Simulation summary

Task: estimate the MACE-MPA-0 (machine-learned potential) result for Ge9 Si5 (space group R3m, rhombohedral) (-0.8% biaxial strain in the (0001) plane).
Answer: energy difference ΔE with respect to the unstrained lattice 1.522 meV/atom and mean in-plane stress σ$_{∥}$ (positive = tensile) -1.393 GPa

Task: estimate the PBEsol result for Na3PaF8 (space group I4/mmm) (+2.4% uniaxial strain along [001], other dimensions held).
Answer: energy difference ΔE with respect to the unstrained lattice 2.098 meV/atom and uniaxial stress (tension positive) 2.021 GPa

Q: What does CHGNet 0.3.0 (machine-learned potential) give for α-Ta (-2% biaxial strain in the (001) plane)?
A: The energy difference ΔE with respect to the unstrained lattice is 5.232 meV/atom and the mean in-plane stress σ$_{∥}$ (positive = tensile) is -2.336 GPa.

Task: estimate the PET-MAD-S 1.6 (machine-learned potential) result for As2 Ni4 Zr1 (space group P4$_{2}$/mnm, tetragonal) (-2% biaxial strain in the (001) plane).
Answer: energy difference ΔE with respect to the unstrained lattice 7.029 meV/atom and mean in-plane stress σ$_{∥}$ (positive = tensile) -4.408 GPa

Task: estimate the PET-OMat-S (machine-learned potential) result for scotlandite (PbSO$_{3}$) (+1% uniaxial strain along [001]).
Answer: energy difference ΔE with respect to the unstrained lattice 0.187 meV/atom and uniaxial stress (tension positive) 0.382 GPa

Task: estimate the EAM (force field) result for Mo1 W6 (space group R$\bar{3}$, rhombohedral) (+4.5% biaxial strain in the (0001) plane, other dimensions held).
Answer: energy difference ΔE with respect to the unstrained lattice 125.3 meV/atom and mean in-plane stress σ$_{∥}$ (positive = tensile) 25.38 GPa

Q: What does PET-MAD-S 1.6 (machine-learned potential) give for Mo1 S8 Sn3 (space group R$\bar{3}$m, rhombohedral) (+1.2% biaxial strain in the (0001) plane)?
A: The energy difference ΔE with respect to the unstrained lattice is 1.668 meV/atom and the mean in-plane stress σ$_{∥}$ (positive = tensile) is 0.926 GPa.

Task: estimate the MEAM (force field) result for CrFe2 (space group Fmmm) (+0.5% biaxial strain in the (001) plane).
Answer: energy difference ΔE with respect to the unstrained lattice 0.642 meV/atom and mean in-plane stress σ$_{∥}$ (positive = tensile) 1.722 GPa